First-principles data

Within transition-state theory on rev-vdW-DF2//r2SCAN+rVV10 (no better than guessing on published processes), the initial uptake of tricarbonyl(trimethylenemethane)ruthenium with no inhibitor on Ge(100)-(2×1):H with one H per dimer atom versus amorphous SiO2 with 4.1 OH nm⁻² (10 Pa precursor partial pressure) (remark: this method missed its lab check on sticking probabilities; first steps on ideal surfaces, not a film's selectivity; one patch of a glass that a learned potential made; the limits are for a further step that takes 1 s or no time; the reference surface relaxed to a lower form; the slab has a lower form; this approach missed its lab check on selectivity) is found to have a lower limit of log10 of the uptake rate on H-terminated Ge over that on SiO2 (250 °C) of -4.8, a lower limit of log10 of the uptake rate on H-terminated Ge over that on SiO2 (350 °C) of -3.8, a upper limit of log10 of the uptake rate on H-terminated Ge over that on SiO2 (250 °C) of -2.4 and a upper limit of log10 of the uptake rate on H-terminated Ge over that on SiO2 (350 °C) of 0.2.

Within transition-state theory on rev-vdW-DF2//r2SCAN+rVV10, Mo(CO)6 adsorbed on a full inhibitor layer of iodoethane (bound by EtI → C2H5* + I*; 2.6 per nm²), less one molecule per cell, on clean molybdenum (110) surface (1.54 nm² surface unit cell, gas-phase pressure of 10 Pa) (remark: not checked against measurements; it binds more strongly between the inhibitors; with estimated vibrations) is found to have a log10 of the equilibrium fractional coverage by the intact molecule, ignoring reactions (250 °C) of -10.3.

Within optB88-vdW//r2SCAN+rVV10, HfCl4 adsorbed on a full inhibitor layer of HCOOH (bound by HCOOH + OH* → CHO2* + H2O; 6.7 per nm²) on a-HfO2 slab with 6.7 surface OH per nm² (in-plane cell area 1.19 nm²) (remark: not checked against measurements; one patch of a glass that a learned potential made) is found to have a molecular adsorption energy (negative if bound) of -1.23 eV.

Within transition-state theory on optB88-vdW//r2SCAN+rVV10, HfCl4 adsorbed on a full inhibitor layer of 3-hexyne (bound by hexyne + H* → C6H11*; 2.7 per nm²) on amorphous WO3 with 4.1 OH/nm² (model of the native oxide on W) (in-plane cell area 1.46 nm²) (remark: not checked against measurements; one patch of a glass that a learned potential made; with estimated vibrations) is found to have a Arrhenius activation energy of molecular desorption (250 °C) of 0.64 eV, a log10 of the rate constant of molecular desorption in s⁻¹ (150 °C) of 10.2, a log10 of the rate constant of molecular desorption in s⁻¹ (250 °C) of 11.6 and a log10 of the rate constant of molecular desorption in s⁻¹ (350 °C) of 12.6.